α-cristobalite SiO2(101) with 4.9 single silanols per nm², O atom (in C4H13N2OSn; bonded to H and Sn; accepting an H bond from O, donating an H bond to O) of the adsorbed product of the step O-Sn(NMe2)3* + H2O → O-Sn(NMe2)2(OH)* + HNMe2 (earlier: Sn(NMe2)4 binds at O-H and loses NMe2 as HNMe2), coverage 0.61 per nm²
functional: r2SCAN ΔSCF on r2SCAN+rVV10 geometries
remark: not checked against measurements; the product may have lower forms
O 1s CLS relative to O coordinated to 2 H in an isolated H2O molecule: -2.16 eV
initial-state contribution to the O 1s core-level shift relative to O bonded to 2 H in gas-phase H2O: 0.74 eV
O 1s core-level shift minus its initial-state part, relative to O bonded to 2 H in gas-phase H2O: -2.90 eV